Q: What does r²SCAN+D3(BJ) give for a Ba-for-Rb substitution (BaRb) in Rb₂Ag₂ZrSe₂Te₂ (space group C2) (1 in 8) (remark: doubtful: it includes the strain energy of another functional's geometry)?
A: The substitutional energy is -0.15 eV.

Task: estimate the PBEsol result for Ga substituting for Ge (4-fold site) in Ca2Pd4SnGe3 (space group C222) (1 in 9).
Answer: substitutional energy -0.27 eV